First-principles data

HSE06 run on V_O–F complex near the a-Al2O3/a-InGaZn4O7 interface, d_int = 0.2 Å (in a-InGaZn4O7, from interface #2) (remark: one site in one model; a lower structure may be missing; includes a wider rearrangement of the stack; not checked against measurements) finished: binding energy (positive if bound) relative to interstitial F 7.0 Å into the amorphous InGaZn4O7 (Fermi level at the VBM of amorphous InGaZn4O7) = -0.67 eV, binding energy (positive if bound) relative to interstitial F 7.0 Å into the amorphous InGaZn4O7 (Fermi level at mid-gap of amorphous InGaZn4O7) = 1.80 eV